When the gas-phase dissociative ionization e⁻ + GeFI2 → GeI2⁺ + F + 2 e⁻ is calculated with PBE0-D3(BJ)//ωB97X-D3(BJ) (remark: not checked against measurements), the thermochemical threshold energy at 0 K is 12.26 eV.

We ran RPBE + dilute-defect thermodynamics on a native Cu interstitial (Cu_i) in trigonal Al3Cu2 (P-3m1, no. 164) (lowest-energy non-dumbbell interstitial found, in an open site) (remark: not checked against measurements) and found that its effective (Arrhenius) formation energy at 300 °C (stoichiometric crystal) is 0.34 eV, its effective (Arrhenius) formation energy at 300 °C (0.2 at.% excess Al) is 0.35 eV and its effective (Arrhenius) formation energy at 300 °C (0.2 at.% excess Cu) is 0.33 eV.

We ran r2SCAN-D4//ωB97X-D3(BJ) on the gas-phase dissociative electron attachment e⁻ + AlMe(NMe2)2 → AlMe(NMe2)⁻ + NMe2 (remark: not checked against measurements) and found that its thermochemical threshold energy at 0 K is 2.75 eV.

We ran transition-state theory on optB88-vdW//r2SCAN+rVV10 on the reaction Hf(NMe2)4 → C8H23HfN4* + H* (by C-H scission; Hf(NMe2)4 = tetrakis(dimethylamido)hafnium) at a full inhibitor layer of ethanol (bound by EtOH → C2H5O* + ½ H2; 4.2 per nm²) on pristine Pt(111) (cell footprint 1.67 nm², gas pressure set to 10 Pa) (remark: not checked against measurements; assumes that the H is carried off; from a constrained structure, not a true saddle; the reference layer relaxed to a lower form; with estimated vibrations) and found that its log10 of the net rate per site in s⁻¹, ignoring competing reactions (150 °C) is 3.9, its log10 of the net rate per site in s⁻¹, ignoring competing reactions (250 °C) is 2.3 and its log10 of the net rate per site in s⁻¹, ignoring competing reactions (350 °C) is 1.0.

We ran optB88-vdW//rev-vdW-DF2 on Al(C2H5)3* dissociation to Al(C2H5)2* and C2H5* on the Al-terminated RuAl(100) surface at a precoverage of 15.8 O nm⁻² (surface cell area 1.07 nm²) (remark: the same calculation in rev-vdW-DF2 missed its lab check on clean surfaces' barriers; the surface itself rearranges; an adsorbed state may be short-lived; it may split as it lands; may include a further rebuilding of the surface) and found that its activation barrier from the adsorbed reactant is 0.09 eV.

We ran DFT-HSE06 on a substitutional Tl dopant (TlSi) in Si (charge 0, spin 1/2, about C3v symmetry, nucleus: Si with 3 Si at 2.33 Å and 1 Tl at 2.64 Å, with the most spin) (remark: probably depends on the cell's size; the isotropic part lacks core polarization) and found that its isotropic ²⁹Si hyperfine coupling a is -38.4 MHz and its axial ²⁹Si hyperfine coupling b (A∥ = a + 2b) is -27.9 MHz.

When a Zn atom (bonded to 3 O; to 4 O without the defect; 2.43 Å from the defect) at an O vacancy holding one H (charge -1; as H on metal; the missing O was bonded to 1 In, 1 Ga and 2 Zn; nearest metals Ga at 1.9 Å, Zn at 2.4 Å, Zn at 2.5 Å, In at 2.9 Å and Ga at 3.4 Å) in amorphous InGaZnO4 (cooled at 270 K/ps) is calculated with DFT-r2SCAN (remark: not checked against measurements; a learned potential made the glass; it may ionize in a larger cell; metals trap two of the electrons, and in HSE06 such forms are almost never as stable as charge +1; without the cell's charged background, about 0.2 eV higher per unit of positive charge; with the core hole its sign may differ), the initial-state Zn 1s binding-energy shift (relative to its element's mean in the defect-free film) is -0.06 eV and the initial-state Zn 1s binding-energy shift (relative to the same atom without the defect) is 0.56 eV.

When an O atom (bonded to 4 In; 3.57 Å from the defect) at interstitial H (charge -1; as a hydroxyl; nearest metals Zn at 2.4 Å, Zn at 2.4 Å, Zn at 2.5 Å, Ga at 2.8 Å and In at 3.0 Å) in a-InGaZnO (In:Ga:Zn = 1:1:2) is calculated with LAK on r2SCAN geometries (remark: such values missed their lab check; a learned potential made the glass; it may ionize in a larger cell; metals trap two of the electrons, and in HSE06 such forms are almost never as stable as charge +1; the sign means little, as η is near 1), the quadrupole coupling C_Q of ¹⁷O is -1.75 MHz.